First-principles data

| compound | system | theory | remark | result |
|---|---|---|---|---|
| amorphous In2O3 | O atom (bonded to 4 In; 3.30 Å from the defect) at an O vacancy holding one H (charge -1; as H on metal; the missing O was bonded to 3 In; nearest metals In at 1.8 Å, In at 1.9 Å, In at 2.2 Å, In at 3.5 Å and In at 3.5 Å) | DFT (r2SCAN) | such values missed their lab check; a learned potential made the glass; it may ionize in a larger cell; metals trap two of the electrons, and in HSE06 such forms are almost never as stable as charge +1 | electric quadrupole coupling constant C_Q of the O-17 nucleus 2.50 MHz; EFG asymmetry parameter η 0.66 |
| a-In–Ga–Zn–O with cation ratio In:Ga:Zn = 2:1:1 | O atom (bonded to 1 In, 1 Ga and 1 Zn at 1.82 to 2.11 Å), melt-quench model no. 1, without defects | r²SCAN with semicore states | such values missed their lab check; a learned potential made the glass | electric quadrupole coupling constant C_Q of the O-17 nucleus 2.21 MHz |
| amorphous In-Ga-Zn oxide (In:Ga:Zn = 1:1:2) | O atom (bonded to 1 Ga and 2 Zn at 1.84 to 1.93 Å) (the lower in coupling of 2 such), defect-free, quenched sample 5 | r²SCAN with semicore states | such values missed their lab check; a learned potential made the glass | electric quadrupole coupling constant C_Q of the O-17 nucleus 4.25 MHz |
| a-In–Ga–Zn–O with cation ratio In:Ga:Zn = 2:2:1 | O atom (bonded to 2 Ga and 1 Zn at 1.82 to 1.99 Å), melt-quench model no. 4, without defects | r²SCAN with semicore states | such values missed their lab check; a learned potential made the glass | electric quadrupole coupling constant C_Q of the O-17 nucleus 5.16 MHz |
| InGaZnO$_4$ (amorphous) | O atom (bonded to 1 In, 1 Ga and 2 Zn at 1.82 to 2.48 Å), melt-quench model no. 4, without defects | DFT (r2SCAN) | such values missed their lab check; a learned potential made the glass | electric quadrupole coupling constant C_Q of the O-17 nucleus -2.15 MHz; EFG asymmetry parameter η 0.68 |
| amorphous ternary oxide containing indium and gallium in a mole ratio of 3 to 1 | O atom (bonded to 1 In and 2 Ga; 3.20 Å from the defect) at an O vacancy (charge 0; the missing O was bonded to 3 In and 1 Ga; nearest metals In at 1.9 Å, In at 2.2 Å, In at 2.5 Å, Ga at 3.1 Å and Ga at 3.5 Å) | LAK on r²SCAN geometries | such values missed their lab check; a learned potential made the glass; it may ionize in a larger cell; includes a lasting rearrangement of the glass | electric quadrupole coupling constant C_Q of the O-17 nucleus 5.27 MHz |
| a-In–Ga–Zn–O with cation ratio In:Ga:Zn = 1:2:1 | O atom (bonded to 2 In and 1 Ga at 1.86 to 2.13 Å) (the higher in coupling of 2 such), melt-quench model no. 4, without defects | r²SCAN with semicore states | such values missed their lab check; a learned potential made the glass | electric quadrupole coupling constant C_Q of the O-17 nucleus 6.66 MHz |
| amorphous In-Ga-Zn oxide (In:Ga:Zn = 2:1:2) | O atom (bonded to 2 In and 1 Zn; 2.91 Å from the defect) at interstitial H (charge -1; as H on metal; nearest metals Zn at 1.7 Å, Zn at 1.7 Å, In at 2.7 Å, In at 3.2 Å and Zn at 3.4 Å) | LAK on r²SCAN geometries | such values missed their lab check; a learned potential made the glass; usually not the lowest form at this charge | electric quadrupole coupling constant C_Q of the O-17 nucleus -2.62 MHz |